When CsRbHfBr6 (I-4) is calculated with DFT (LDA) (remark: doubtful: it includes the strain energy of another functional's geometry), the enthalpy of mixing ΔH_mix from the I4/m end members Rb2HfBr6 and Cs2HfBr6 is 1.007 meV/atom.